Within r²SCAN+rVV10, a free-standing (001) film of 2 cation layers cut from polar orthorhombic (Pca21) ZrO2 (polar axis c, bare, faces named by its polarization as cut) (remark: not checked against measurements) is found to have a bulk energy difference ΔE, parent phase minus monoclinic (P21/c) phase of 34.8 meV per cation. a Pca2_1 Hf0.5Zr0.5O2 (010) slab in vacuum (2 cation layers) (polarization along the c axis, alternating Hf/Zr layers, bare surfaces) was studied in r²SCAN+rVV10 (remark: not checked against measurements), where its bulk energy difference ΔE, parent phase minus monoclinic (P21/c) phase equals 38.7 meV per cation. Within r²SCAN on r²SCAN+rVV10 geometries, a free-standing (011) film of 8 cation layers cut from polar orthorhombic (Pca21) HfO2 (polar axis c, 1×2 cell, with 1 × (F⁻ added on the positive face and O replaced by F on the negative face) per 74 Å² cell) (remark: not checked against measurements) is found to have a bulk energy difference ΔE, parent phase minus monoclinic (P21/c) phase of 61.7 meV per cation and a vacuum level offset ΔE_vac (positive polar face minus negative polar face) of -0.39 eV.